First-principles data

[r2SCAN+D3(BJ)] AsSCl (space group P6₃mc): lowest Γ-point phonon frequency excluding acoustic modes (imaginary reported as negative) = 26.49 cm^-1
[DFT-PBEsol] Al₆As₅Sb (space group P3m1), (0001) in-plane biaxial strain of -3%: lowest Γ-point phonon frequency excluding acoustic modes (imaginary reported as negative) = 36.59 cm^-1, average lattice thermal conductivity at 300 K = 23.82 W/(m·K), phonon thermal conductivity perpendicular to the c-axis at 300 K = 26.89 W/(m·K), direction-averaged lattice contribution to the thermal conductivity at 300 K with every element isotopically pure = 23.93 W/(m·K)
[PET-OMAD-S (machine-learned potential)] MgHg₃Se₄ (space group P-43m): lowest Γ-point phonon frequency excluding acoustic modes (imaginary reported as negative) = 12.71 cm^-1
[DFT-r2SCAN] Ga₂B₂AsBi₃ (space group C2): lowest Γ-point phonon frequency excluding acoustic modes (imaginary reported as negative) = 55.81 cm^-1